* wurtzite GaN (space group P63mc), Li on Ga's site next to a vacancy of N, in its lowest form at each charge: HSE06 (remark: not checked against measurements) relaxation volume ΔV_rel of the +1 charge state, Fermi energy at the valence band edge 8.4 Å3, trace of the relaxation volume tensor for q = +1, EF at the CBM 14.5 Å3, dΔE_f/dε for (001) in-plane biaxial strain (positive in tension), q = +1, εF = 0 at the VBM -195 meV/%, minimum ∂E_form/∂ε over orientations, uniaxial tension along [100] with lateral relaxation, charge state +1, Fermi level at Ev -76 meV/%, max. dE_f/dε over orientations (uniaxial stress ∥ [100], tensile ε > 0, q = +1, EF = E_VBM) -61 meV/%
* rhombohedral perovskite LaAlO3, aluminum–oxygen divacancy, lowest formation energy configuration for each q: HSE06 (remark: rough, as the host's stress is far from linear; not checked against measurements) relaxation volume ΔV_rel of the -3 charge state, Fermi energy at the valence band edge 7.1 Å3, trace of the relaxation volume tensor for q = -3, EF at the CBM 11.5 Å3, dΔE_f/dε for (001) in-plane biaxial strain (positive in tension), q = -3, εF = 0 at the VBM -112 meV/%, minimum ∂E_form/∂ε over orientations, uniaxial tension along [100] with lateral relaxation, charge state -3, Fermi level at Ev -95 meV/%, max. dE_f/dε over orientations (uniaxial stress ∥ [100], tensile ε > 0, q = -3, EF = E_VBM) 12 meV/%